First-principles data

## a shorted capacitor of polar (Pca21) Hf0.5Zr0.5O2 (001) between Mo(110) electrodes, 8 cation planes thick, ordered alloy, bcc Mo strained to fit the film, abrupt single-domain model, polarization counted from cubic fluorite, with W in place of all the outermost cations and 1 O added for each outermost cation at its top interface, polarized toward the top interface
RPBE on r2SCAN+rVV10 geometries results
remark: not checked against measurements
normal component of the electric field within the film (negative if directed against the polarisation): -0.1 MV/cm

## a shorted capacitor of wurtzite Al0.67Sc0.33N (0001) between Ti-ended TiN(111) electrodes, 8 cation planes thick, ordered alloy with zigzag chains of the rarer cation, rock-salt TiN strained to fit the film, single domain, with 1/3 O added for each outermost cation at its top interface, polarized toward the top interface
RPBE on r2SCAN+rVV10 geometries results
remark: not checked against measurements; the electrode is strained by up to 5.6%
normal component of the electric field within the film (negative if directed against the polarisation): 4.8 MV/cm

## ferroelectric o-phase (Pca21) Hf₀.₅Zr₀.₅O₂ (001) layer between two grounded N-terminated TiN (111) contacts, 8 cation planes thick, ordered alloy, rock-salt TiN strained to fit the film, abrupt single-domain model, polarization counted from cubic fluorite, with 1 O added for each outermost cation at its top interface, polarized away from the top interface
TASK on r2SCAN+rVV10 geometries results
remark: not checked against measurements; an electrode reconstructed; sensitive to spin
normal component of the electric field within the film (negative if directed against the polarisation): 3.5 MV/cm